First-principles data

| compound | theory | remark | result |
|---|---|---|---|
| gas-phase addition reaction of MoO₂I₂ with SiH₄ giving MoH(O)(SiH₃O)I₂ | r²SCAN-D4//ωB97X-D3(BJ) | not checked against measurements | ΔH_rxn at 298 K -48.5 kJ/mol |
| gas-phase reaction WHF4 → WF3 + HF | r²SCAN-D4//PBE0-D3(BJ) | not checked against measurements | enthalpy of reaction at 298 K 214.4 kJ/mol |
| gas-phase reaction Sc(N(CH3)2)3 → Sc(N(CH3)2)2(CH3N) + CH3 | rev-vdW-DF2//PBE0-D3(BJ) | not checked against measurements | enthalpy of reaction at 298 K 330.3 kJ/mol |
| the gas-phase reaction BiH2(vinyl) → BiH3 + C2H2 | r²SCAN-D4//PBE0-D3(BJ) | not checked against measurements | enthalpy of reaction at 298 K 154.6 kJ/mol |